[HSE06-D3(BJ)//r2SCAN+rVV10] amorphous SiO2 with 4.1 OH per 100 Å² of surface, reaction O-H* + WF6 → O-WF5* + HF at a full inhibitor layer of (dimethylamino)trimethylsilane (bound by SiMe3(NMe2) + H* → SiC3H9* + C2H7N; 2.8 per nm²), less one molecule per cell,, 1.45 nm² cell (remark: not checked against measurements; one patch of a glass that a learned potential made; the slab has a lower form): ΔETS (vs. separated reactants) = 0.70 eV, ETS − EIS, with the adsorbed state as initial state (IS) = 1.17 eV, inhibitor-induced shift in transition-state energy (inhibited minus uninhibited surface, each at its best site) = 0.62 eV, final-state energy with products adsorbed, relative to reactants at infinite separation = 0.14 eV, overall reaction energy, separated reactants to separated products = 0.03 eV